| Crystal | Space group | System | experimental value | Method | Result |
|---|---|---|---|---|---|
| copper indium aluminum oxide CuIn2Al3O8 | P1 | Sn substituting for In (site 2 of 2), 1 out of 4 | - | DFT (PBE) | density of states within about 0.4 eV of the Fermi energy 0.051 states/eV per atom |
| 3R-MoS2 | R3m | 2D sheet, 1 monolayer | MoS2 (P63/mmc): electron affinity 4 eV | DFT (PBE) | electron affinity (EA) 4.2 eV |
| ζ′-Au5Sn | - | Sb substituting for Sn, 1 out of 4 | - | MACE-MPA-0 (machine-learned potential) | substitution energy E_sub 0.4 eV |
| Ca2ClN | R-3m | (11-20) surface plane, film thickness 5.4 Å | - | r2SCAN+D3(BJ)-ATM | electron affinity (EA) 1.8 eV |